DFT results

[HSE06] Fe3Al [I4/mmm], (100) surface, 10.0 Å film (remark: doubtful: it includes the strain energy of another functional's geometry): surface energy σ = 1.80 J/m²